Simulation summary

neutral complex [MoO(C6H5O7)(H2O)2] in water, distorted octahedral, doublet, ligand bound by 1 alcohol O and 2 carboxyl O, protonated at carboxyl O; ligand, in any protonation state: citrate
functional: B3LYP-D4/C-PCM with no outer waters
bond length from Mo to the ligand's alcohol O: 1.903 Å
shortest bond length from Mo to the ligand's carboxyl O: 2.014 Å
longest bond length from Mo to the ligand's carboxyl O: 2.168 Å
bond length from Mo to oxo: 1.685 Å
shortest bond length from Mo to water: 2.148 Å
longest bond length from Mo to water: 2.181 Å